DFT results

Q: What does DFT-r2SCAN give for CrB-type AlHf (space group Cmcm)?
A: The net moment is 0.00 μB/atom.

Q: What does r2SCAN+U+rVV10 give for Al2CuO4 (space group I41/amd)?
A: The net moment is 0.00 μB/atom.

Q: What does DFT-r2SCAN give for V2SnO7 (space group Pa-3)?
A: The net moment is 0.00 μB/atom.

Q: What does DFT-r2SCAN give for Ta2CS (space group P-3m1)?
A: The net moment is 0.00 μB/atom.

Task: estimate the DFT-r2SCAN result for Mo2TaO6 (space group P42/mnm).
Answer: net moment 0.00 μB/atom

Q: What does DFT-r2SCAN give for Ir3Pd9Al8Bi4 (space group P-42m)?
A: The net moment is 0.00 μB/atom.

Task: estimate the DFT-r2SCAN result for ScHf2N2S2 (space group R-3m).
Answer: net moment 0.00 μB/atom

Q: What does DFT-r2SCAN give for ZrScN2 (space group P4/mmm)?
A: The net moment is 0.00 μB/atom.

Q: What does DFT-HSE06 give for Ge11Si6 (space group Imm2)?
A: The net moment is 0.00 μB/atom.

Task: estimate the DFT-PBEsol result for Hf6O14C (space group P-1).
Answer: net moment 0.00 μB/atom

Task: estimate the r2SCAN+rVV10 result for TeS (space group Cccm).
Answer: net moment 0.00 μB/atom

Task: estimate the DFT-r2SCAN result for AlPt2Ti2Sb (space group I-42d).
Answer: net moment 0.00 μB/atom